Calculated properties

potassium hexaiodotellurate (K2TeI6) (R-3)
functional: TASK
CBM effective mass: 0.64 m₀

Cu2 Mg1 O2 Se2 Sr2 (I4/mmm), 16 GPa
functional: PBEsol
CBM effective mass: 0.41 m₀

CS2 (P42/mnm), +0.75% biaxial strain in the (001) plane
functional: rVV10
CBM effective mass: 1.03 m₀

Ga2BNP2 (Cm)
functional: MS0
CBM effective mass: 0.35 m₀

Cd1 Cl1 Cs2 I3 (Immm)
functional: PBEsol
CBM effective mass: 0.44 m₀

C8H7ClO2Ru (P-1), at 2 GPa
functional: rVV10
remark: doubtful
CBM effective mass: 3.08 m₀

Cd1 Mn1 S2 (Cm)
functional: PBEsol
CBM effective mass: 0.25 m₀

beta-Ge3N4 (P63/m), +2.4% shear strain between [1-100] and [11-20]
functional: HSE06
CBM effective mass: 0.27 m₀

Ge2 Li1 P3 (Cc)
functional: LDA
CBM effective mass: 0.21 m₀

Ag3 F7 Ti1 (R3m)
functional: PBEsol
CBM effective mass: 0.64 m₀

SrB2PbS6 (R-3)
functional: BEEF-vdW
remark: doubtful: the gap is so narrow that the bands may be inverted
CBM effective mass: 0.38 m₀

BiSb3S3Te3 (Pm)
functional: r2SCAN+D3(BJ)
remark: doubtful: the gap is so narrow that the bands may be inverted
CBM effective mass: 0.22 m₀